Relaxed structures from a DFT study of these cases:
- the reaction Sn* + F* + NH3(g) → Sn(NH2)* + HF(g) at a top Sn atom (originally bonded to 5 O and 1 F) on fluorinated rutile SnO2(110), with 9.3 F per nm²
- the reaction Sn(NH2)* + 3 F* → Sn vacancy + SnF3(NH2)(g) at a top Sn atom (originally bonded to 5 O and 1 F) on fluorinated rutile SnO2(110), with 9.3 F per nm²
- the reaction Sn* + 4 F* → Sn vacancy + SnF4(g) at a top Sn atom (originally bonded to 5 O and 1 F) on fluorinated rutile SnO2(110), with 9.3 F per nm²
- the reaction Sn* + 4 F* + NH3(g) → Sn vacancy + SnF3(NH2)(g) + HF(g) at a top Sn atom (originally bonded to 5 O and 1 F) on fluorinated rutile SnO2(110), with 9.3 F per nm²
- a top Sn atom (originally bonded to 5 O and 1 F) carrying 1 NH2 (the surface has 1 F fewer) on fluorinated rutile SnO2(110), with 9.3 F per nm²

They can include metastable forms and reference structures, such as a clean host or a free molecule. Learned potentials proposed many of the starting structures, and made any amorphous part.

A slab (F23H2NO84Sn48), relaxed in r2SCAN+rVV10 with the first 78 atoms held:
158
Lattice="11.7086 0 0 4.0184 10.9974 0 0 0 35" pbc="T T F"
F 2.622 1.834 6.001
F 5.241 3.667 6.001
F 7.865 5.499 6.001
F 10.487 7.33 6.001
F 13.108 9.16 6
F 4.019 10.996 6
F 7.162 0.92 6.77
F 9.783 2.751 6.77
F 12.404 4.586 6.769
F 3.317 6.419 6.77
F 5.939 8.251 6.77
F 8.559 10.085 6.769
Sn 11.705 0.003 7.896
Sn 2.618 1.837 7.897
Sn 5.239 3.67 7.898
Sn 7.86 5.502 7.898
Sn 10.481 7.336 7.897
Sn 13.102 9.168 7.897
O 9.626 0.187 8.003
O 4.697 1.655 8.011
O 12.247 2.02 8.004
O 7.318 3.487 8.01
O 3.159 3.853 8.006
O 9.939 5.321 8.011
O 5.781 5.686 8.006
O 12.56 7.154 8.012
O 8.402 7.519 8.005
O 3.473 8.987 8.01
O 11.023 9.352 8.005
O 6.094 10.82 8.011
Sn 5.851 0.004 8.1
Sn 8.472 1.837 8.101
Sn 11.093 3.67 8.098
Sn 13.714 5.503 8.1
Sn 4.627 7.336 8.1
Sn 7.248 9.169 8.099
O 7.161 0.921 9.353
O 9.782 2.755 9.352
O 12.402 4.587 9.352
O 3.316 6.42 9.352
O 5.937 8.254 9.352
O 8.558 10.087 9.352
O 11.704 0.006 9.982
O 2.617 1.838 9.983
O 5.239 3.671 9.983
O 7.86 5.503 9.983
O 10.481 7.336 9.983
O 13.102 9.17 9.983
Sn 1.308 0.92 11.277
Sn 3.929 2.753 11.277
Sn 6.55 4.586 11.278
Sn 9.171 6.419 11.278
Sn 11.792 8.252 11.277
Sn 14.413 10.085 11.277
O 9.217 0.772 11.363
Sn 7.162 0.921 11.416
O 5.106 1.071 11.364
O 11.839 2.604 11.364
Sn 9.783 2.753 11.415
O 7.727 2.903 11.363
O 2.751 4.437 11.364
Sn 12.404 4.586 11.414
O 10.348 4.736 11.364
O 5.373 6.27 11.362
Sn 3.317 6.42 11.415
O 12.969 6.569 11.362
O 7.994 8.103 11.363
Sn 5.938 8.252 11.415
O 3.882 8.402 11.363
O 10.614 9.936 11.362
Sn 8.559 10.085 11.415
O 6.503 10.235 11.362
O 11.706 0.004 12.594
O 2.618 1.837 12.595
O 5.239 3.671 12.595
O 7.86 5.504 12.595
O 10.482 7.336 12.595
O 13.102 9.169 12.594
O 7.162 0.921 13.462
O 9.775 2.749 13.454
O 12.405 4.589 13.452
O 3.316 6.421 13.455
O 5.935 8.252 13.452
O 8.566 10.091 13.454
Sn 11.706 0.006 14.63
Sn 2.617 1.838 14.631
Sn 5.239 3.671 14.632
Sn 7.86 5.504 14.632
Sn 10.48 7.336 14.63
Sn 13.102 9.169 14.63
O 9.65 0.153 14.691
O 4.673 1.689 14.692
O 12.271 1.987 14.678
O 7.294 3.523 14.692
O 3.182 3.821 14.683
O 9.915 5.353 14.682
O 5.804 5.654 14.684
O 12.537 7.186 14.686
O 8.425 7.486 14.678
O 3.451 9.02 14.686
O 11.047 9.317 14.691
O 6.072 10.853 14.681
Sn 5.857 0.009 14.79
Sn 8.466 1.834 14.79
Sn 11.093 3.67 14.758
Sn 13.714 5.503 14.772
Sn 4.627 7.337 14.773
Sn 7.249 9.17 14.759
O 7.163 0.919 16.099
O 9.795 2.755 16.059
O 12.399 4.585 16.065
O 3.316 6.42 16.068
O 5.94 8.257 16.065
O 8.554 10.075 16.059
O 0.01 0.003 16.693
O 2.602 1.847 16.694
O 5.231 3.681 16.692
O 7.857 5.521 16.694
O 10.478 7.323 16.693
O 13.107 9.162 16.692
Sn 3.926 2.754 17.94
Sn 6.55 4.589 17.941
Sn 11.789 8.251 17.936
Sn 14.416 10.088 17.935
O 9.261 0.744 18.039
Sn 1.308 0.923 17.951
O 5.057 1.096 18.005
O 7.719 2.958 18.006
O 2.771 4.406 18.046
O 5.395 6.241 18.046
Sn 9.169 6.42 17.951
O 12.945 6.603 18.045
O 3.858 8.436 18.046
O 10.626 9.886 18.04
O 11.859 2.574 18.062
Sn 9.785 2.756 18.134
Sn 12.404 4.589 18.15
O 10.322 4.766 18.061
O 8.016 8.073 18.062
Sn 8.556 10.084 18.134
O 6.483 10.269 18.061
Sn 7.153 0.934 18.227
Sn 3.316 6.42 18.151
Sn 5.935 8.253 18.15
F 2.614 1.843 19.281
F 5.23 3.684 19.267
F 7.857 5.508 19.281
F 10.485 7.327 19.28
F 13.096 9.179 19.274
F 4.022 10.996 19.28
F 9.711 2.688 20.045
F 8.645 10.131 20.046
F 12.393 4.588 20.051
F 3.312 6.427 20.051
F 5.94 8.263 20.051
N 7.037 1.1 20.223
H 7.945 1.258 20.65
H 6.584 0.298 20.652
